{"formula": "H-terminated Si(001)-(2×1) with nonrebonded SB steps", "case": "reaction PH3(g) + H* → PH2* + H2(g) (exchange with a surface group; the two bonds swap partners) at a surface Si atom at a step's edge, 4.73 nm² surface cell", "xc": "r²SCAN+rVV10", "length of the new P-Si bond in the product [Å]": 2.27}
{"formula": "clean (2×1)-reconstructed Si0.75Ge0.25(001)", "case": "reaction PH3(g) → PH2* + H* (dissociative adsorption) at the two atoms of one dimer (bare Si and bare Si), 2.41 nm² surface cell", "xc": "r²SCAN+rVV10", "remark": "one random arrangement of the alloy", "length of the new P-Si bond in the product [Å]": 2.27, "length of the new H-Si bond in the product [Å]": 1.49}